La$_{3}$TiO$_{6}$ in P3m1, trigonal; DFT-PBE; net magnetization: 0.10 μB/atom
ZrPtS$_{2}$Se$_{2}$ in P3m1, trigonal; MACE-MPA-0 (machine-learned potential) (remark: doubtful: it includes the strain energy of another functional's geometry); E$_{form}$: -0.86 eV per atom